| Compound | Space group | System | Functional | Calculated band gap [eV] | observed |
|---|---|---|---|---|---|
| NaKS | #216 | - | DFT-HSE06 | 3.28 | - |
| AgSbSe₂ | #62 | - | DFT-HSE06 | 1.53 | AgSbSe2 (Fm-3m): band gap 0.58 eV (298 K) |
| Ag₄SnSb | #123 | +0.5% biaxial strain parallel to (110) | PBEsol+SOC | 0.00 | - |
| LaRhTe | #216 | - | HSEsol+SOC | 1.15 | - |
| Sc₃CuAl₃Ge₂ | #189 | - | DFT (LDA) | 0.00 | - |
| ScAuO₂ | #194 | - | DFT-HSE06 | 3.03 | - |
| CaMgGa₃ | #119 | - | HSE12 | 0.00 | - |
| InAlPSb | Pmm2 | on the lattice of InGaPSb | GW (G0W0@r²SCAN) | 1.02 | - |